Simulation summary

DFT (PBE) gives hexagonal PdNiGe (space group P63/mmc) a near-Fermi-level density of states (DOS, window half-width ≈ 0.2 eV) of 0.560 states/eV per atom.

SCAN gives L12 HfRh3 (at 8 GPa) a near-Fermi-level density of states (DOS, window half-width ≈ 0.2 eV) of 0.730 states/eV per atom and a mean carrier speed at the Fermi energy of 4.934 10⁵ m/s.

DFT (PBEsol) predicts that monoclinic FeCo3Ni (space group Cm) (-1.5% biaxial strain in the (001) plane) has a near-Fermi-level density of states (DOS, window half-width ≈ 0.2 eV) of 1.026 states/eV per atom, a spin polarisation near the Fermi level of -62.27 %, a largest atomic spin magnetic moment of 2.451 μ_B and a mean in-plane stress σ_∥ (positive = tensile) of -5.661 GPa.

r2SCAN meta-GGA gives a two-dimensional (2D) nanosheet of NbWZrS6 a near-Fermi-level density of states (DOS, window half-width ≈ 0.2 eV) of 0.433 states/eV per atom.

LDA (VWN) predicts that CrB-type strontium monosilicide (+2.4% biaxial strain in the (100) plane, other dimensions held) has a near-Fermi-level density of states (DOS, window half-width ≈ 0.2 eV) of 0.394 states/eV per atom.

DFT (PBE) predicts that Li2RhGa (space group F-43m) has a near-Fermi-level density of states (DOS, window half-width ≈ 0.2 eV) of 0.326 states/eV per atom and a mean carrier speed at the Fermi energy of 7.856 10⁵ m/s.

r2SCAN+rVV10 predicts that B2 AuLu (space group Pm-3m) has a near-Fermi-level density of states (DOS, window half-width ≈ 0.2 eV) of 0.444 states/eV per atom and a mean carrier speed at the Fermi energy of 8.062 10⁵ m/s.

DFT (PBE) gives orthorhombic Zr2CrSi6 (space group C222) (-2.4% biaxial strain in the (100) plane) a near-Fermi-level density of states (DOS, window half-width ≈ 0.2 eV) of 0.306 states/eV per atom, a strain-induced change in total energy of 19.36 meV per atom and a mean in-plane stress σ_∥ (positive = tensile) of -9.020 GPa.

r2SCAN meta-GGA predicts that orthorhombic AuSn8Sb (space group C222) (+2.25% biaxial strain in the (001) plane) has a near-Fermi-level density of states (DOS, window half-width ≈ 0.2 eV) of 0.450 states/eV per atom, a strain-induced change in total energy of 6.308 meV per atom and a mean in-plane stress σ_∥ (positive = tensile) of 1.598 GPa.

RPBE predicts that PbMoS4 (space group Cmmm) has a near-Fermi-level density of states (DOS, window half-width ≈ 0.2 eV) of 0.497 states/eV per atom, a spin polarisation near the Fermi level of 19.88 % and a largest atomic spin magnetic moment of 0.380 μ_B.

DFT (PBEsol) gives tetragonal AgIn3 (space group P4/mmm) (remark: doubtful) a near-Fermi-level density of states (DOS, window half-width ≈ 0.2 eV) of 0.375 states/eV per atom.

DFT (PBE) predicts that omega-phase titanium has a near-Fermi-level density of states (DOS, window half-width ≈ 0.2 eV) of 0.941 states/eV per atom and a mean carrier speed at the Fermi energy of 2.356 10⁵ m/s.